Computed values

| compound | space group | case | method | remark | ²⁹Si A-tensor principal component of least magnitude [MHz] | ²⁹Si principal hyperfine coupling constant (intermediate in magnitude) [MHz] | largest-magnitude principal value of the ²⁹Si hyperfine tensor [MHz] |
|---|---|---|---|---|---|---|---|
| 4H-SiC | P63mc | Si on C's site next to Ti on Si's site, 4H polytype, charge +3, spin 1/2, on the quasi-cubic site of C and the quasi-cubic site of Si, about Cs symmetry, nucleus: Si with 4 C at 1.81 to 1.93 Å, 1 Ti at 2.29 Å and 3 Si at 2.41 to 2.45 Å, part of the defect, 2.29 Å from the atom with the most spin | hybrid DFT (HSE06) | the ground state is unsure; the isotropic part lacks core polarization | 2.87 | 5.17 | 5.30 |
| diamond cubic Si | Fd-3m | S on Si's site, charge +1, spin 1/2, about Td symmetry, nucleus: Si with 4 Si at 2.35 to 2.37 Å, 3.77 Å from the atom with the most spin, mean of 12 alike | hybrid DFT (HSE06) | the isotropic part lacks core polarization | -9.55 | -10.2 | -11.8 |
| β-Si3N4 | - | substitutional palladium on the silicon site (Pd_Si), charge 0, spin 1, about C1 symmetry, nucleus: Si with 4 N at 1.71 to 1.75 Å, 2.89 Å from the atom with the most spin | hybrid DFT (HSE06) | the ground state is unsure; the isotropic part lacks core polarization | 5.62 | 6.92 | 7.00 |
| Si2N2O | Cmc21 | Mn on Si's site, charge +1, spin 1, about C1 symmetry, nucleus: Si with 1 O at 1.61 Å and 3 N at 1.71 to 1.76 Å, 3.12 Å from the atom with the most spin | hybrid DFT (HSE06) | the isotropic part lacks core polarization | -5.61 | -5.73 | -8.49 |
| zircon-type HfSiO4 | - | substitutional cobalt on the hafnium site (Co_Hf), charge -1, spin 2, about C2v symmetry, nucleus: Si with 4 O at 1.61 to 1.62 Å, 2.79 Å from the atom with the most spin | hybrid DFT (HSE06) | the isotropic part lacks core polarization | 1.76 | 3.06 | 3.87 |